| formula | space group | system | method | remark | substitution energy [eV] |
|---|---|---|---|---|---|
| NaCl-type magnesium selenide | - | magnesium-site gallium (Ga$_\text{Mg}$), site fraction 1/16 | SOGGA | - | 2.16 |
| nickel disilicide | Fm$\bar{3}$m, cubic | nickel-site bismuth (Bi$_\text{Ni}$), site fraction 1/16 | rVV10 | doubtful | 5.56 |
| Nb$_2$TiSnS$_8$ | C2, monoclinic | tin-site silver (Ag$_\text{Sn}$), site fraction 1/4 | PET-OMAD-S (machine-learned potential) | doubtful: it includes the strain energy of another functional's geometry | 1.21 |
| ZrCuCsSe$_3$ | Cmcm, orthorhombic | selenium-site sulfur (S$_\text{Se}$) (6-fold site), site fraction 1/18 | r²SCAN+rVV10 | doubtful: it includes the strain energy of another functional's geometry | -0.41 |
| ferric vanadate | Pnc2, orthorhombic | iron-site lead (Pb$_\text{Fe}$), site fraction 1/4 | r²SCAN+rVV10 | not the ground state; doubtful: it includes the strain energy of another functional's geometry | 2.10 |
| In$_8$As$_7$Sb | P$\bar{4}$m2, tetragonal | indium-site titanium (Ti$_\text{In}$) (next to 3 As and 1 Sb), site fraction 1/16 | r2SCAN meta-GGA | - | 0.18 |
| Al$_4$Ga$_3$As$_7$ | I$\bar{4}$m2, tetragonal | gallium-site indium (In$_\text{Ga}$) (site 1 of 2), site fraction 1/6 | PET-OMat-S (machine-learned potential) | - | 0.33 |
| CaH$_2$PbO$_2$Br$_2$ | Cm, monoclinic | bromine-site iodine (I$_\text{Br}$) (site 2 of 2), site fraction 1/8 | HSE06 hybrid DFT | doubtful: it includes the strain energy of another functional's geometry | 0.60 |
| Pt7Cu | Fm-3m | Ti substituting for Pt (next to 2 Cu and 10 Pt), 1 in 28 | HSE06 hybrid DFT | - | -3.96 |
| NaBa3BiO6 | R-3c | N substituting for O, 1 in 24 | DFT-LDA | doubtful: it includes the strain energy of another functional's geometry | 4.97 |
| TaLaCa$_2$O$_6$ | R$\bar{3}$, rhombohedral | tantalum-site molybdenum (Mo$_\text{Ta}$), site fraction 1/7 | r²SCAN+D3(BJ)-ATM | - | 4.20 |
| Zn$_3$PtCa$_3$ | P$\bar{1}$, triclinic | platinum-site copper (Cu$_\text{Pt}$), site fraction 1/4 | r2SCAN meta-GGA | - | 1.99 |
| benitoite-type BaSi$_4$O$_9$ | - | silicon-site zinc (Zn$_\text{Si}$) (6-fold site), site fraction 1/8 | r²SCAN-L | doubtful: it includes the strain energy of another functional's geometry | 7.74 |
| AlGa$_4$In$_3$N$_8$ | R3m, rhombohedral | indium-site germanium (Ge$_\text{In}$) (site 2 of 3), site fraction 1/9 | r2SCAN meta-GGA | - | -0.17 |
| D022 niobium trialuminide | - | aluminum-site tungsten (W$_\text{Al}$) (site 2 of 2), site fraction 1/27 | MACE-MPA-0 (machine-learned potential) | - | 1.82 |
| α-tin | Fd$\bar{3}$m, cubic | niobium at a substitutional site (Nb$_\text{Sn}$), site fraction 1/32 | MACE-MPA-0 (machine-learned potential) | - | 2.41 |